* HoAlO3 (space group #221), (221) surface: r²SCAN (remark: perhaps lowered by a distortion) surface energy per unit area 1.54 J m-2
* RaVSe3 (space group #36), (110) surface: r²SCAN surface energy per unit area 0.29 J m-2